First-principles data

## Sc-substituted wurtzite GaN (12.5% cation-site substitution), zero stress, single Ga42Sc6N48 SQS, homogeneous polarization switching via the nonpolar h-BN-like phase
DFT-LDA results
ferroelectric polarization P_s along c, half of the total reversal 2P_s: 130.9 μC/cm²

## Ru(0001) with a quarter monolayer of atomic oxygen adsorbed at hcp hollows in a (2×2) arrangement, surface Ru atom (bonded to O and 9 Ru, and to Ti of the adsorbate; 1.2 Å below the adsorbate-free surface's top heavy atom) beside reacted TiI4 (split into ITi (on O and Ru) and 3 × I (on Ru)), surface coverage 0.99 nm⁻²
r2SCAN ΔSCF on r2SCAN+rVV10 geometries results
remark: its lab check passed, but had no case like this; other products may be lower
Ru 3d5/2 BE (vs. E_F, one-point calibration to experiment): 279.88 eV
Ru 3d5/2 core-level shift with respect to the substrate line: -0.11 eV
initial-state part of BE(Ru 3d5/2) − BE(substrate Ru 3d5/2): -0.11 eV
core-hole screening contribution to the Ru 3d5/2 BE shift relative to the substrate signal: 0.00 eV

## low-density a-InGaZnO4 (ρ = 5.53 g/cm³), O atom (bonded to 1 In, 1 Ga and 1 Zn; 3.52 Å from the defect) at an O vacancy (charge +2; the missing O was bonded to 2 In, 1 Ga and 1 Zn; nearest metals Ga at 2.2 Å, In at 2.3 Å, In at 2.6 Å, Zn at 3.7 Å and Zn at 3.7 Å)
r2SCAN meta-GGA results
remark: such values missed their lab check; a learned potential made the glass; includes a lasting rearrangement of the glass
¹⁷O quadrupolar coupling constant C_Q: -5.11 MHz
quadrupole asymmetry parameter η: 0.77

## SiO2(101) (α-cristobalite, 4.9 single silanols/nm²), band of the Si-O stretch of OH bonded to Si (mixed with the motion of the slab's own bonds; one mode per cell) at the reacting site before the step O-SiH3* + H2O → O-SiH2(OH)* + H2 (earlier: SiH3(NiPr2) binds at O-H and loses NiPr2 as HNiPr2), lateral cell size 1.6 nm²
r2SCAN+rVV10 results
mean length of the bonds involved in the stretch: 1.627 Å
bond-projected interatomic force constant in Cartesian coordinates: 26.7 eV/Å²
relative weight of the specified vibration in the band: 51 %

## otherwise hydrogen-covered (0001) face of 4H-SiC with bilayer steps, reaction Br* + H* → HBr(g) (recombinative desorption) at two neighbouring atoms of a step's edge (C-Br and C-H), 2.62 nm² slab cell
ωB97M-V//r2SCAN+rVV10 results
remark: r2SCAN+rVV10 missed its lab check on barriers; a spin crossing wasn't calculated; no saddle was found
E_act: 3.56 eV

## the gas-phase dissociative ionization e⁻ + SiF3(OAc) → SiF2(OAc) + F⁺ + 2 e⁻
ωB97M-V//ωB97X-D3(BJ) results
remark: not checked against measurements
thermodynamic threshold energy at 0 K: 24.44 eV

## reaction Ti(CH3CH(CH3)O)3(NH2)* + H* → Ti(CH3CH(CH3)O)2(NH2)* + CH3CH(CH3)OH* on N/Ti-terminated TiN(100)
r2SCAN+rVV10//rev-vdW-DF2 results
remark: this method puts whole depositions too far uphill
ΔE_rxn (species adsorbed separately): 1.89 eV

## nonpolar o-phase (Pbcn) HfO2 (101) film with 5 layers of metal ions and vacuum on both sides, Miller indices referred to a 4.9 × 5.7 × 5.2 Å cell, clean surface
one-shot HSE06 on r2SCAN+rVV10 orbitals and geometries results
remark: not checked against measurements; the k-mesh can miss a band edge
mean IE of the two faces: 7.10 eV
depth of the conduction band minimum below the vacuum level, averaged over both faces: 1.81 eV
calculated band gap (counting any surface states): 5.29 eV

## Ge(100)-(2×1), with one OH and one H on each dimer, and every OH on the same side of the row, band of the C-C stretch of CH3 bonded to C (mixed with the N-C stretch of CH3 bonded to N; the higher in wavenumber of 2 such; one mode per cell) at the reacting site after the step O-H* + Hf(NEtMe)4 → O-Hf(NEtMe)3* + HNEtMe, 1.3 nm² cell
r2SCAN+rVV10 results
remark: the product may have lower forms
ω_harm: 1044 cm^-1

## Br⁻ production by DEA to gas-phase TeBr(NH2) with Te(NH2) as the neutral fragment
CCSD(T)//ωB97X-D3(BJ) results
remark: not checked against measurements
thermodynamic threshold energy at 0 K: -1.01 eV

## Y_i in amorphous Ti37Al27C36, inserted into the largest voids, then relaxed, average over sites
PBEsol on r2SCAN geometries results
remark: the same calculation in r2SCAN missed its lab check; a learned potential made the glass; some hops don't start from their lowest state; single hops understate the barrier to diffusion
lowest single-hop migration barrier: 1.79 eV
solution energy at the saddle point of the lowest-barrier hop, relative to bulk Y: 1.39 eV

## Pca2_1 ZrO2 (001) slab in vacuum (6 cation layers), polar axis c, with 1 × (O added as a peroxide) on each face per 27 Å² cell, faces named by its polarization as cut
PBEsol on r2SCAN+rVV10 geometries results
remark: not checked against measurements; the film left that phase as it relaxed, and what it became depends on the search; rough, as the bare film leaves this phase
ΔE_rxn for bare film + O2 → surface peroxide, per O added (negative if exothermic): -0.263 eV

## Pt(111)/a-Al2O3/Pt(111), Al atom (bonded to 6 O at 1.79 to 2.27 Å; 3.9 Å into the amorphous Al2O3 from the electrode's outer plane) in a stack
LAK ΔSCF on r2SCAN geometries results
remark: atoms' shifts narrowly missed their lab check; one small model of the interface; the shift's zero is unsure by a few tenths of an eV; the frozen core made Al's shifts 12% off in test molecules
Al 2p core-electron binding energy shift (ΔCEBE), zeroed at the mean for amorphous Al2O3 lying 3 to 5.5 Å from the metal: 0.01 eV

## the gas-phase dissociative ionization e⁻ + WF5(OtBu) → WF5⁺ + OtBu + 2 e⁻
r2SCAN-D4//ωB97X-D3(BJ) results
remark: not checked against measurements
thermodynamic threshold energy at 0 K: 12.99 eV

## zinc-blende SiGe (F-43m), F–vacancy complex (F_i–V_Si), ordered-alloy cell, N↑ − N↓ equivalent to 2 μB with defect charge -1 and 1 μB with defect charge -2
DD-r2SCAN + one-dimensional multiphonon theory with HSE06 coupling results
remark: the same atoms are lower as another defect; the spin is unsure; such values missed their lab check badly, and real capture can be far faster
direct multiphonon electron capture cross-section at 300 K, charge state -1: 1.5e-16 cm²

## the reaction SiOC(CH3)(CHC(CH3)(O))* → acac* + Si* on Si-terminated CoSi2(111), acac: acetylacetonate
optB88-vdW//rev-vdW-DF2 results
remark: the same calculation in rev-vdW-DF2 missed its lab check
activation energy from the adsorbed reactant: 0.74 eV